Formula	Space group	System	Method	Remark	Result
In2S4Zn	-	neutral missing sulfur atom (v_S) (next to 3 Zn) in a sheet, 28 atoms per supercell, pure elements as reference	PBEsol	-	ΔEf 1.95 eV
InN2Y3	P6_3/mmc	bismuth dopant on an yttrium site (Bi_Y) (3-fold site), 1/18 substitution	r2SCAN+SOC	doubtful: it includes the strain energy of another functional's geometry	energy of substitution 2.59 eV